an isolated pair of neutral Ga and Tl atoms, lowest electronic state found, classical scattering by the repulsive part of the potential, by centre-of-mass energy | scalar-relativistic CCSD(T) (remark: not checked against measurements) | momentum-transfer cross section (at 100 eV) 4.84 Å² | momentum-transfer cross section (at 300 eV) 3.16 Å²
free pair of neutral chromium and tellurium atoms, lowest electronic state found, classical scattering by the repulsive part of the potential, by centre-of-mass energy | scalar-relativistic Hartree-Fock (remark: not checked against measurements) | momentum-transfer cross section (at 100 eV) 4.74 Å² | momentum-transfer cross section (at 300 eV) 2.91 Å² | momentum-transfer cross section (at 1000 eV) 1.49 Å² | momentum-transfer cross section (at 3000 eV) 0.775 Å²